First-principles data

SnTi2S2Se4 (space group C2); r²SCAN+D3(BJ); average distance from the Ti site to its 6 nearest neighbors 2.528 Å